Calculated properties

Within r2SCAN meta-GGA, NiSc<sub>2</sub>N<sub>2</sub> (space group I4/mmm, No. 139) is found to have a nearest neighbours (Ni–N) of 1.87 Å and a nearest neighbours (Sc–N) of 2.16 Å.

AlCrSe<sub>3</sub> (space group Pnma, No. 62) was studied in r2SCAN meta-GGA, where its nearest neighbours (Al–Se) equals 2.36 Å and its nearest neighbours (Cr–Se) equals 2.56 Å.

Within r2SCAN meta-GGA, iron digermanide (space group P4<sub>2</sub>/mnm, No. 136) is found to have a nearest neighbours (Fe–Ge) of 2.30 Å.

Within r2SCAN meta-GGA, HfPd<sub>5</sub> (space group C2/m, No. 12) is found to have a nearest neighbours (Pd–Pd) of 2.78 Å and a nearest neighbours (Hf–Pd) of 2.79 Å.

Within r2SCAN+rVV10, Ca<sub>2</sub>CdBiP (space group Cmc2<sub>1</sub>, No. 36) is found to have a nearest neighbours (Cd–P) of 2.64 Å, a nearest neighbours (Ca–P) of 2.83 Å and a nearest neighbours (Cd–Bi) of 2.98 Å.

Within r2SCAN meta-GGA, CaRhIrP<sub>2</sub> (space group P3<sub>2</sub>21, No. 154) is found to have a nearest neighbours (Ir–P) of 2.24 Å, a nearest neighbours (Rh–P) of 2.33 Å and a nearest neighbours (Ca–P) of 3.00 Å.

Y<sub>8</sub>CP<sub>3</sub>Se<sub>4</sub> (space group R-3m, No. 166) was studied in r2SCAN meta-GGA, where its nearest neighbours (Y–C) equals 2.60 Å, its nearest neighbours (Y–P) equals 2.76 Å and its nearest neighbours (Y–Se) equals 2.91 Å.

Within r2SCAN meta-GGA, Sc2IrSi (space group P21/m) is found to have a nearest neighbours (Ir–Si) of 2.60 Å and a nearest neighbours (Sc–Ir) of 2.68 Å.